Computed values

With HSE06 + spin-orbit coupling, we obtain for electron transport in Ga2Cu2Te3S in C2 a (S²σ/τ)_max at T = 300 K subject to abs(S) ≥ 100 μV/K of 4.9 ×10¹⁰ W/(m K² s), a (S²σ/τ)_max at T = 600 K subject to abs(S) ≥ 100 μV/K of 18 ×10¹⁰ W/(m K² s) and a (S²σ/τ)_max at T = 900 K subject to abs(S) ≥ 100 μV/K of 43 ×10¹⁰ W/(m K² s).
With HSE06 + spin-orbit coupling, we obtain for holes in Cu2BeGeTe4 in I-4 a maximum PF/τ at 300 K of 5.0 ×10¹⁰ W/(m K² s), a maximum PF/τ at 600 K of 17 ×10¹⁰ W/(m K² s) and a maximum PF/τ at 900 K of 34 ×10¹⁰ W/(m K² s).